{"formula": "cubic NbC", "case": "-1.6% biaxial strain in the (110) plane", "xc": "MACE-MPA-0 (machine-learned potential)", "strain-induced change in total energy [meV per atom]": 11.40, "direction-averaged in-plane stress σip (positive for tension) [GPa]": -10.21}
{"formula": "HfNi4S4", "sg": "I-42m", "case": "+1% biaxial strain in the (110) plane", "xc": "PET-MAD-S 1.6 (machine-learned potential)", "strain-induced change in total energy [meV per atom]": 1.399, "direction-averaged in-plane stress σip (positive for tension) [GPa]": 1.389}
{"formula": "AuCu3Sn4", "sg": "C2/m", "case": "-1.6% biaxial strain in the (100) plane", "xc": "PET-MAD-S 1.6 (machine-learned potential)", "strain-induced change in total energy [meV per atom]": 4.890, "direction-averaged in-plane stress σip (positive for tension) [GPa]": -2.446}
{"formula": "AgInSe2", "sg": "R-3m", "case": "+1% uniaxial strain along [11-20]", "xc": "PET-OMAD-S (machine-learned potential)", "strain-induced change in total energy [meV per atom]": 0.412, "uniaxial stress (tension positive) [GPa]": 0.624}
{"formula": "tetragonal SrSnO3", "sg": "I4/mcm", "case": "-2.4% uniaxial strain along [110]", "xc": "rigid-ion Morse (force field)", "strain-induced change in total energy [meV per atom]": 5.807, "uniaxial stress (tension positive) [GPa]": -5.917}
{"formula": "Ag3In2Sn2", "sg": "I4mm", "case": "+2% biaxial strain in the (001) plane, other dimensions held", "xc": "PET-OMat-S (machine-learned potential)", "strain-induced change in total energy [meV per atom]": 5.951, "direction-averaged in-plane stress σip (positive for tension) [GPa]": 1.972}
{"formula": "graphite (C)", "sg": "P63/mmc, no. 194", "case": "+3% shear strain between [11-20] and [0001]", "xc": "optB88-vdW", "strain-induced change in total energy [meV per atom]": 0.116, "tangential stress [GPa]": 0.139}
{"formula": "W3MoSi2", "sg": "Fmm2, no. 42", "case": "+2% uniaxial strain along [100]", "xc": "CHGNet 0.3.0 (machine-learned potential)", "strain-induced change in total energy [meV per atom]": 1.942, "uniaxial stress (tension positive) [GPa]": 2.128}
{"formula": "AgPbSeF", "sg": "P4/nmm, no. 129", "case": "+2% biaxial strain in the (001) plane, other dimensions held", "xc": "PET-OMAD-S (machine-learned potential)", "strain-induced change in total energy [meV per atom]": 7.021, "direction-averaged in-plane stress σip (positive for tension) [GPa]": 2.704}
{"formula": "ZnSnP14", "sg": "Pnma, no. 62", "case": "+3% uniaxial strain along [010], other dimensions held", "xc": "PET-MAD-S 1.6 (machine-learned potential)", "strain-induced change in total energy [meV per atom]": 8.676, "uniaxial stress (tension positive) [GPa]": 4.295}
{"formula": "chalcopyrite ZnGeAs2", "sg": "I-42d", "case": "+2% biaxial strain in the (100) plane", "xc": "r²SCAN", "strain-induced change in total energy [meV per atom]": 6.279, "direction-averaged in-plane stress σip (positive for tension) [GPa]": 2.175}
{"formula": "W2S3Se", "sg": "R3m, no. 160", "case": "-2.4% biaxial strain in the (0001) plane", "xc": "r²SCAN+D3(BJ)", "strain-induced change in total energy [meV per atom]": 20.50, "direction-averaged in-plane stress σip (positive for tension) [GPa]": -7.638}